{"compound": "Mo(110), with half a layer of O in threefold hollows (2×1)", "system": "surface Mo atom (bonded to O and 10 Mo, and to O and C of the adsorbate; 1.1 Å below the adsorbate-free surface's top heavy atom) beside reacted tricarbonyl(1,3-cyclohexadiene)ruthenium (split into C8H8O2Ru (on Mo and O) and CO (on Mo)), coverage 0.89 per nm²", "method": "RPBE ΔSCF on r2SCAN+rVV10 geometries", "remark": "its lab check passed, but had no case like this; other products may be lower", "Mo 3d5/2 binding energy (referenced to the Fermi level, calibrated to one measured line) [eV]": 228.23, "binding energy offset of the molybdenum 3d5/2 photoemission peak from the substrate's own peak [eV]": 0.33}